[r²SCAN+rVV10] C4H2CuN2O2 in C2/c, monoclinic: energy above hull (E_hull) = 251 meV/atom, cohesion energy = 5.26 eV per atom, ρ = 2.50 g/cm^3
[r²SCAN] PbTl3Rb3O8 in R-3m, rhombohedral: energy above hull (E_hull) = 1 meV/atom, cohesion energy = 3.39 eV per atom, ρ = 7.51 g/cm^3, formation energy per atom including spin-orbit coupling = -1.087 eV per atom